DFT results

DFT-r2SCAN gives tetragonal Sc5RhAu4 in P4/mmm, no. 123 a density of 9.819 g/cm³, a mean distance to the nearest neighbour of 2.890 Å, a lattice constant a of 3.331 Å, a lattice constant c of 17.00 Å and a mean distance from the Rh site to its 8 nearest neighbours of 2.820 Å.

DFT-HSE06 gives tetragonal CsKH2Cl4 in I422, no. 97 a density of 2.317 g/cm³, a mean distance to the nearest neighbour of 2.037 Å, a lattice constant a of 7.237 Å, a lattice constant c of 8.643 Å and a mean distance from the Cl site to its first shell of neighbours of 1.551 Å.

DFT-HSE06 predicts that orthorhombic Au2ScInS4 in P222_1, no. 17 has a density of 5.716 g/cm³, a mean distance to the nearest neighbour of 2.368 Å, a lattice constant a of 5.829 Å, a lattice constant b of 12.00 Å, a lattice constant c of 5.665 Å and a mean distance from the Au site to its 4 nearest neighbours of 2.688 Å.

DFT-r2SCAN gives triclinic W2Rh2CoAl5 in P-1, no. 2 (P-1 configuration) a density of 9.217 g/cm³, a mean distance to the nearest neighbour of 2.503 Å, a lattice constant a of 6.740 Å, a lattice constant b of 6.742 Å and a lattice constant c of 6.840 Å.

DFT-r2SCAN gives tetragonal Ga2CS in P-4m2, no. 115 a density of 4.834 g/cm³, a mean distance to the nearest neighbour of 2.095 Å, a lattice constant a of 3.489 Å, a lattice constant c of 5.178 Å and a mean distance from the Ga site to its 2 nearest neighbours of 2.003 Å.

DFT-HSE06 gives SrMgCr2O8 in I-4m2 a density of 3.509 g/cm³, a mean distance to the nearest neighbour of 1.754 Å, a lattice constant a of 7.217 Å, a lattice constant c of 6.248 Å and a mean distance from the Mg site to its 8 nearest neighbours of 2.401 Å.

DFT-r2SCAN gives rhombohedral SrCa3Pt2Pd in R3m, no. 160 (R3m site ordering, fraction of unlike pairs = 25%) a density of 6.681 g/cm³, a mean distance to the nearest neighbour of 2.988 Å, a lattice constant a of 4.975 Å and a lattice constant c of 49.02 Å.

r2SCAN+rVV10 predicts that trigonal CSe2 in P-3m1, no. 164 has a density of 5.604 g/cm³, a mean distance to the nearest neighbour of 2.250 Å, a lattice constant a of 3.086 Å, a lattice constant c of 6.107 Å and a shortest distance from C to another atom of 2.250 Å.

DFT-PBEsol gives orthorhombic TiAg6Al in Pmm2, no. 25 a density of 9.221 g/cm³, a mean distance to the nearest neighbour of 2.788 Å, a lattice constant a of 4.695 Å, a lattice constant b of 5.586 Å, a lattice constant c of 4.958 Å and a mean distance from the Ag site to its 12 nearest neighbours of 2.845 Å.

DFT-r2SCAN gives monoclinic SnHg5SeTe5 in Pm, no. 6 a density of 8.744 g/cm³, a mean distance to the nearest neighbour of 2.827 Å, a lattice constant a of 7.534 Å, a lattice constant b of 4.311 Å, a lattice constant c of 10.76 Å and a β of the conventional cell of 91.84 °.

DFT-HSE06 gives tetragonal ScB4P5 in I-4, no. 82 a density of 2.943 g/cm³, a mean distance to the nearest neighbour of 2.035 Å, a lattice constant a of 7.437 Å, a lattice constant c of 4.960 Å and a mean distance from the P site to its first shell of neighbours of 2.004 Å.

DFT-PBEsol gives monoclinic AgMnI4 in C2, no. 5 (remark: not the ground state) a density of 5.244 g/cm³, a mean distance to the nearest neighbour of 2.602 Å, a lattice constant a of 8.694 Å, a lattice constant b of 11.17 Å, a lattice constant c of 6.110 Å and a β of the conventional cell of 134.3 °.

DFT-r2SCAN gives orthorhombic ordered CdS0.75Te0.25 in Cmmm, no. 65 a density of 6.256 g/cm³, a mean distance to the nearest neighbour of 2.770 Å, a lattice constant a of 7.985 Å, a lattice constant b of 11.26 Å, a lattice constant c of 3.977 Å and a mean distance from the Cd site to its 6 nearest neighbours of 2.818 Å.

DFT-r2SCAN predicts that orthorhombic ordered Nb2Al0.5Ga0.5 in Cmmm, no. 65 has a density of 7.514 g/cm³, a mean distance to the nearest neighbour of 2.830 Å, a lattice constant a of 4.871 Å, a lattice constant b of 8.724 Å, a lattice constant c of 4.871 Å and a mean distance from the Nb site to its 9 nearest neighbours of 2.845 Å.

DFT-PBEsol gives CaVIrGe2 in I-4m2 a density of 8.075 g/cm³, a mean distance to the nearest neighbour of 2.603 Å, a lattice constant a of 4.043 Å, a lattice constant c of 10.78 Å and a mean distance from the V site to its 4 nearest neighbours of 2.472 Å.

DFT-r2SCAN gives trigonal HgGe3C2 in P3m1, no. 156 a density of 7.277 g/cm³, a mean distance to the nearest neighbour of 2.005 Å, a lattice constant a of 3.506 Å, a lattice constant c of 9.483 Å and a mean distance from the Hg site to its 3 nearest neighbours of 2.314 Å.

DFT-r2SCAN predicts that tetragonal TiNb2C2 in P4/mbm, no. 127 has a density of 7.378 g/cm³, a mean distance to the nearest neighbour of 2.271 Å, a lattice constant a of 6.052 Å, a lattice constant c of 3.168 Å and a mean distance from the C site to its 9 nearest neighbours of 2.395 Å.

DFT-r2SCAN gives monoclinic Sr2SnTe5 in Cm, no. 8 (remark: doubtful) a density of 5.316 g/cm³, a lattice constant b of 11.62 Å and a mean distance from the Sr site to its 8 nearest neighbours of 3.618 Å.

DFT-r2SCAN predicts that monoclinic LuNbSe4 in C2/c, no. 15 has a density of 6.670 g/cm³, a mean distance to the nearest neighbour of 2.569 Å, a lattice constant a of 8.076 Å, a lattice constant b of 14.02 Å, a lattice constant c of 6.410 Å and a β of the conventional cell of 126.8 °.

DFT-PBEsol predicts that orthorhombic Mn4Fe3Pd in Fmmm, no. 69 has a density of 8.902 g/cm³, a mean distance to the nearest neighbour of 2.458 Å, a lattice constant a of 5.614 Å, a lattice constant b of 8.070 Å, a lattice constant c of 8.132 Å and a mean distance from the Pd site to its 8 nearest neighbours of 2.464 Å.

DFT-PBEsol gives tetragonal Ta5Rh4Co in P4/mmm, no. 123 a density of 15.20 g/cm³, a mean distance to the nearest neighbour of 2.730 Å, a lattice constant a of 2.830 Å, a lattice constant c of 18.77 Å and a mean distance from the Ta site to its first shell of neighbours of 2.795 Å.

DFT-r2SCAN gives orthorhombic V5InC2 in Immm, no. 71 a density of 6.796 g/cm³, a mean distance to the nearest neighbour of 2.183 Å, a lattice constant a of 3.103 Å, a lattice constant b of 5.559 Å, a lattice constant c of 11.15 Å and a mean distance from the In site to its 12 nearest neighbours of 2.823 Å.

DFT-PBEsol predicts that tetragonal Ag6InSb in I4/mmm, no. 139 has a density of 9.902 g/cm³, a mean distance to the nearest neighbour of 2.856 Å, a lattice constant a of 5.002 Å, a lattice constant c of 11.85 Å and a mean distance from the Ag site to its 10 nearest neighbours of 2.908 Å.

DFT-r2SCAN predicts that orthorhombic Hf4InGe in Cmmm, no. 65 has a density of 12.15 g/cm³, a mean distance to the nearest neighbour of 2.962 Å, a lattice constant a of 4.989 Å, a lattice constant b of 9.922 Å, a lattice constant c of 4.978 Å and a mean distance from the Ge site to its 14 nearest neighbours of 3.181 Å.

DFT-r2SCAN gives tetragonal Ta5Cr3 in P4/mmm, no. 123 a density of 14.19 g/cm³, a mean distance to the nearest neighbour of 2.659 Å, a lattice constant a of 3.117 Å, a lattice constant c of 12.78 Å and a mean distance from the Cr site to its 8 nearest neighbours of 2.671 Å.

DFT-PBEsol predicts that Cu4Ga in I4/m has a density of 8.931 g/cm³, a mean distance to the nearest neighbour of 2.556 Å, a lattice constant a of 5.766 Å, a lattice constant c of 3.623 Å and a mean distance from the Cu site to its 12 nearest neighbours of 2.572 Å.

DFT-r2SCAN gives hexagonal CdAg3 in P6_3/mmc, no. 194 a density of 10.07 g/cm³, a mean distance to the nearest neighbour of 2.921 Å, a lattice constant a of 5.879 Å, a lattice constant c of 4.802 Å and a mean distance from the Cd site to its 12 nearest neighbours of 2.944 Å.

DFT-HSE06 gives tetragonal CuAl2PSe2 in I-4m2, no. 119 a density of 3.967 g/cm³, a mean distance to the nearest neighbour of 2.394 Å, a lattice constant a of 3.895 Å, a lattice constant c of 16.91 Å and a mean distance from the Se site to its 4 nearest neighbours of 2.421 Å.

DFT-r2SCAN gives rhombohedral Nb3Mo3GaGe in R3, no. 146 a density of 9.187 g/cm³, a mean distance to the nearest neighbour of 2.587 Å, a lattice constant a of 7.128 Å, a lattice constant c of 8.737 Å and a mean distance from the Ga site to its 12 nearest neighbours of 2.820 Å.

DFT-PBEsol predicts that tetragonal Fe7Ru3PdNi3 in P4mm, no. 99 (remark: doubtful) has a density of 9.927 g/cm³, a mean distance to the nearest neighbour of 2.511 Å, a lattice constant a of 2.564 Å, a lattice constant c of 24.86 Å and a mean distance from the Ru site to its 12 nearest neighbours of 2.562 Å.

DFT-HSE06 gives trigonal Ba3SrPb2O6 in P-3m1, no. 164 a density of 6.787 g/cm³, a mean distance to the nearest neighbour of 2.319 Å, a lattice constant a of 6.382 Å, a lattice constant c of 7.004 Å and a mean distance from the Pb site to its 3 nearest neighbours of 2.136 Å.

DFT-PBEsol predicts that rhombohedral CoAg6 in R-3m, no. 166 has a density of 10.50 g/cm³, a mean distance to the nearest neighbour of 2.693 Å, a lattice constant a of 4.486 Å, a lattice constant c of 19.22 Å and a mean distance from the Co site to its 8 nearest neighbours of 2.725 Å.